Simulation summary

| compound | case | functional | remark | result |
|---|---|---|---|---|
| clean Ru(0001) | reaction [C4H7O2]* + Ru(EtCp)2 → EtCp* + [C4H7O2]Ru(EtCp)* (Ru(EtCp)2 = bis(ethylcyclopentadienyl)ruthenium) at a full inhibitor layer of butanoic acid (bound by nPrCOOH → C4H7O2* + ½ H2; 6.3 per nm²), 1.57 nm² cell | rev-vdW-DF2//r2SCAN+rVV10 | not checked against measurements; a structure isn't fully relaxed; a surface atom is drawn up, over an unknown barrier; from a constrained structure, not a true saddle; its electronic state is in doubt | E_TS relative to the separated reactants 11.12 eV; activation barrier from the adsorbed state 11.61 eV |
| methylated a-SiO2 (SiOCH model) with 2.8 Si-CH3 and 1.4 OH per nm² | reaction O-[C5H15N2Si]* + Ru(EtCp)2 → O-Ru(EtCp)* + [C5H15N2Si]EtCp (Ru(EtCp)2 = bis(ethylcyclopentadienyl)ruthenium) at a full inhibitor layer of tris(dimethylamino)(methyl)silane (bound by SiMe(NMe2)3 + H* → SiC5H15N2* + C2H7N; 0.7 per nm²), 1.45 nm² cell | r2SCAN+rVV10 | not checked against measurements; from a constrained structure, not a true saddle; one patch of a glass that a learned potential made; the slab may have a lower form | E_TS relative to the separated reactants 3.51 eV; activation barrier from the adsorbed state 4.22 eV |
| bare Mo(110) | reaction Mo(MeCp)(CO)2(NO) → O* + C8H7MoNO2* (Mo(MeCp)(CO)2(NO) = dicarbonyl(methylcyclopentadienyl)(nitrosyl)molybdenum) at a full inhibitor layer of acetylacetone (enol) (bound by Hacac → C5H7O2* + ½ H2; 3.3 per nm²), less one molecule per cell,, 1.54 nm² cell | rev-vdW-DF2//r2SCAN+rVV10 | not checked against measurements; a spectator ligand has slipped on or left its metal; from a constrained structure, not a true saddle | E_TS relative to the separated reactants -0.55 eV; shift of the transition-state energy by the inhibitor, inhibited less uninhibited surface, each at its best site 5.60 eV |
| a-HfO2 slab with 6.7 surface OH per nm² | reaction O-H* + WF6 → O-WF5* + HF, 1.19 nm² cell | HSE06-D3(BJ)//r2SCAN+rVV10 | r2SCAN+rVV10 missed its lab check on barriers; a higher saddle may lie on the way; a lower path may exist; one patch of a glass that a learned potential made | E_TS relative to the separated reactants -1.31 eV |
| clean W(110) | reaction MoOCl4 → MoOCl3* + Cl* at a full inhibitor layer of (dimethylamino)trimethylsilane (bound by SiMe3(NMe2) → SiC5H14N* + ½ H2; 2.0 per nm²), 1.48 nm² cell | r2SCAN+rVV10 | not checked against measurements; the inhibitors move aside, over an unknown barrier | E_TS relative to the separated reactants -4.18 eV; activation barrier from the adsorbed state 0.56 eV |
| amorphous Al2O3 with 7.2 OH per nm² | reaction [C2H3O2]* + Mo(MeCp)(CO)2(NO) → [C2H3O2]Mo(MeCp)(CO)(NO)* + CO (Mo(MeCp)(CO)2(NO) = dicarbonyl(methylcyclopentadienyl)(nitrosyl)molybdenum) at a full inhibitor layer of acetic acid (bound by AcOH + OH* → C2H3O2* + H2O; 5.4 per nm²), less one molecule per cell,, 1.11 nm² cell | HSE06-D3(BJ)//r2SCAN+rVV10 | not checked against measurements; an unconfirmed saddle; one patch of a glass that a learned potential made; the reference layer relaxed to a lower form; the slab has a lower form | E_TS relative to the separated reactants 1.07 eV; activation barrier from the adsorbed state 2.04 eV |
| amorphous Si3N4 with 4.3 NH2 and 4.3 NH per nm² | reaction [C4H8O]* + Ru(PhEt)(Et-chd) → [C4H8O]Ru(PhEt)* + Et-chd (Ru(PhEt)(Et-chd) = (1-ethyl-1,4-cyclohexadiene)(ethylbenzene)ruthenium) at a full inhibitor layer of butanal (bound by butanal → C4H8O*; 0.9 per nm²), 1.16 nm² cell | rev-vdW-DF2//r2SCAN+rVV10 | not checked against measurements; a spectator ligand has slipped on or left its metal; from a constrained structure, not a true saddle; its edge-sharing tetrahedra may be unusually reactive; one patch of a glass that a learned potential made; the constraint may raise the top; the slab has a lower form | E_TS relative to the separated reactants 2.73 eV; activation barrier from the adsorbed state 3.66 eV |